DFT results

crystal	symmetry	theory	result
TiVAl2	P4/mmm	r2SCAN meta-GGA	Im ε_inter at ħω = 3 eV 13; Im ε_inter at ħω = 5 eV 7.6
L12 LaTl₃	Pm3̄m	r2SCAN meta-GGA	Im ε_inter at ħω = 0.5 eV 96; Im ε_inter at ħω = 0.75 eV 50; Im ε_inter at ħω = 1 eV 41; Im ε_inter at ħω = 1.25 eV 33; Im ε_inter at ħω = 1.5 eV 27; Im ε_inter at ħω = 2 eV 14
Ni2Si	P-62m	r2SCAN meta-GGA	Im ε_inter at ħω = 0.5 eV 30; Im ε_inter at ħω = 0.75 eV 38; Im ε_inter at ħω = 1 eV 41; Im ε_inter at ħω = 1.25 eV 27; Im ε_inter at ħω = 1.5 eV 23; Im ε_inter at ħω = 2 eV 20
lanthanum platinum borocarbide (LaPt₂B₂C)	I4/mmm	r2SCAN meta-GGA	Im ε_inter at ħω = 3 eV 13; Im ε_inter at ħω = 5 eV 7.1
Y₂MgCu₂	Cmmm	r2SCAN meta-GGA	Im ε_inter at ħω = 3 eV 7.9; Im ε_inter at ħω = 5 eV 6.4
Ni₂PtBi₆	P3̄1m	r²SCAN+rVV10	Im ε_inter at ħω = 3 eV 12; Im ε_inter at ħω = 5 eV 6.0
Sr₃Rh₂Bi₄	C2/m	r²SCAN+rVV10	Im ε_inter at ħω = 3 eV 11; Im ε_inter at ħω = 5 eV 7.1
Y₄SbSe₂	Cmcm	r²SCAN+rVV10	Im ε_inter at ħω = 0.5 eV 58; Im ε_inter at ħω = 0.75 eV 39; Im ε_inter at ħω = 1 eV 25; Im ε_inter at ħω = 1.25 eV 17; Im ε_inter at ħω = 1.5 eV 13; Im ε_inter at ħω = 2 eV 10